DFT results

B1 lanthanum monoarsenide by PBEsol → lattice constant a 6.110 Å, density 6.226 g/cm³, mean distance to the nearest neighbour 3.055 Å, shortest distance from As to its first shell of neighbours 3.055 Å, longest distance from As to its first shell of neighbours 3.055 Å [measured: a = 6.14 Å (rock salt)]
BaNiGeO4 [P212121] by PBE+U → lattice constant a 5.004 Å, lattice constant b 9.250 Å, lattice constant c 9.358 Å
Mo2W2Se7Te [#156], +1% biaxial strain in the (0001) plane by PBE+D3(BJ) → lattice constant a 3.338 Å, lattice constant c 25.67 Å, density 8.311 g/cm³, mean distance to the nearest neighbour 2.555 Å, shortest distance from W to its first shell of neighbours 2.546 Å, longest distance from W to its first shell of neighbours 2.548 Å
Ni2RuGe [#225] by PBE → lattice constant a 5.848 Å, density 9.666 g/cm³, mean distance to the nearest neighbour 2.532 Å
ZnCdS2 [#160] by PBE → lattice constant a 4.010 Å, lattice constant c 19.86 Å, density 4.356 g/cm³, mean distance to the nearest neighbour 2.409 Å, shortest distance from Cd to another atom 2.523 Å
NbTaC2 [#166] by LDA → lattice constant a 3.119 Å, lattice constant c 15.30 Å, density 11.52 g/cm³, mean distance to the nearest neighbour 2.202 Å, shortest distance from C to its first shell of neighbours 2.197 Å, longest distance from C to its first shell of neighbours 2.215 Å
IrPd2NiGe2 [P-4m2], +0.8% uniaxial strain along [001] by PBE → lattice constant a 3.716 Å, lattice constant c 6.481 Å, density 11.30 g/cm³, mean distance to the nearest neighbour 2.460 Å, shortest distance from Ge to its first shell of neighbours 2.457 Å, longest distance from Ge to its first shell of neighbours 2.747 Å
WNbO4 [#65], at 6 GPa by PBE → lattice constant a 6.976 Å, lattice constant b 7.038 Å, lattice constant c 2.768 Å, density 8.326 g/cm³, mean distance to the nearest neighbour 1.989 Å, shortest distance from W to its first shell of neighbours 1.954 Å
α-CsCl [Pm-3m], at 0.5 GPa by PBEsol → lattice constant a 4.037 Å, density 4.249 g/cm³, mean distance to the nearest neighbour 3.496 Å, shortest distance from Cl to its first shell of neighbours 3.496 Å, longest distance from Cl to its first shell of neighbours 3.496 Å, change in volume -2.500 % [measured: CsCl (CsCl type, Pm-3m) at ambient pressure: a = 4.11 Å (298 K); CsCl (Pm-3m) at ambient pressure: density 4 g/cm³]
V2HfH4 [#88] by PBE → lattice constant a 5.416 Å, lattice constant c 7.831 Å, density 8.223 g/cm³, mean distance to the nearest neighbour 1.831 Å, shortest distance from Hf to its first shell of neighbours 2.032 Å, longest distance from Hf to its first shell of neighbours 2.045 Å
W3VGe2Si6 [#8] by PBEsol → lattice constant a 7.895 Å, lattice constant b 4.544 Å, lattice constant c 9.085 Å, density 9.336 g/cm³, mean distance to the nearest neighbour 2.586 Å, β of the conventional cell 90.05 °
Sn3Cd2MgO6 [#99] by rev-vdW-DF2 → lattice constant a 4.052 Å, lattice constant c 13.00 Å, density 5.455 g/cm³, mean distance to the nearest neighbour 2.196 Å